Simulation summary

When an O vacancy (charge +1; the missing O was bonded to 4 In; nearest metals In at 2.2 Å, In at 2.3 Å, In at 2.5 Å, In at 2.5 Å and Ga at 3.5 Å) in low-density amorphous structure of InGaZnO$_4$ at 5.53 grams per cubic centimetre is calculated with DFT (r2SCAN) (remark: not checked against measurements; a learned potential made the glass; this form is never the stable one in HSE06), the standard deviation σ of the entire In, Ga and H hyperfine pattern in ESR is 244.4 mT, the standard deviation σ of the entire In, Ga and H hyperfine pattern in ESR after removing the nucleus with the largest contribution is 156.6 mT and the participation ratio (PR) of the spin density as a fraction of a roughly 170-atom cell is 0.067.